Calculated properties

[HSE06] F on O's site in amorphous Ga-Zn oxide (Ga:Zn = 5:1), at an O site originally bonded to Ga at 1.79 Å, Ga at 1.88 Å, Ga at 1.91 Å, Fermi level at the conduction band minimum, against ½F2 and ½O2 (remark: a learned potential made the glass; not checked against measurements; one site in one model; it settled at another place or with other bonds): E_form, charge state +1 = 0.49 eV